DFT results

| Crystal | Symmetry | Theory | Result |
|---|---|---|---|
| ordered Cd0.25Zn0.75Se | I-42m | r²SCAN+rVV10 | mass density 5.45 g/cm3; formation energy with respect to competing phases 7 meV per atom; crystal binding energy relative to isolated atoms 2.94 eV atom⁻¹ |
| Al2Se | P-3m1 | r²SCAN+rVV10 | mass density 3.82 g/cm3; formation energy with respect to competing phases 376 meV per atom; crystal binding energy relative to isolated atoms 3.57 eV atom⁻¹; density of states at the Fermi level 0.31 per eV per atom |
| Eu-123 (Cu3EuBa2O7) | - | r²SCAN | mass density 6.95 g/cm3; formation energy with respect to competing phases 1 meV per atom; crystal binding energy relative to isolated atoms 4.84 eV atom⁻¹; density of states at the Fermi level 0.23 per eV per atom |
| AlIn2N3 | Cm | r²SCAN | mass density 6.02 g/cm3; formation energy with respect to competing phases 86 meV per atom; crystal binding energy relative to isolated atoms 4.32 eV atom⁻¹ |
| Y2Ge2O7 | P4_32_12 | r²SCAN | mass density 5.01 g/cm3; formation energy with respect to competing phases 8 meV per atom; crystal binding energy relative to isolated atoms 6.11 eV atom⁻¹ |
| K2NiF4-type MnSr2O4 | - | r²SCAN | mass density 5.46 g/cm3; formation energy with respect to competing phases -8 meV per atom |
| ordered Sn0.5Si0.5C | Pna2_1 | r²SCAN+rVV10 | mass density 5.54 g/cm3; formation energy with respect to competing phases 379 meV per atom; crystal binding energy relative to isolated atoms 5.71 eV atom⁻¹ |
| Ni3Cd2In | P6/mmm | r²SCAN | mass density 8.46 g/cm3; formation energy with respect to competing phases 47 meV per atom; crystal binding energy relative to isolated atoms 3.12 eV atom⁻¹; density of states at the Fermi level 0.55 per eV per atom |
| Ti2ScO5 | C2/c | PBEsol | mass density 4.19 g/cm3; formation energy with respect to competing phases 27 meV per atom; density of states at the Fermi level 0.37 per eV per atom |
| ScHgCsTe3 | Cmcm | r²SCAN+rVV10 | mass density 6.06 g/cm3; formation energy with respect to competing phases 4 meV per atom; crystal binding energy relative to isolated atoms 3.26 eV atom⁻¹ |
| BaO4 | C2/c | r²SCAN | mass density 4.63 g/cm3; formation energy with respect to competing phases 58 meV per atom; crystal binding energy relative to isolated atoms 3.89 eV atom⁻¹ |
| Zn2SbI | I-42d | r²SCAN | mass density 5.08 g/cm3; formation energy with respect to competing phases 20 meV per atom; crystal binding energy relative to isolated atoms 1.97 eV atom⁻¹ |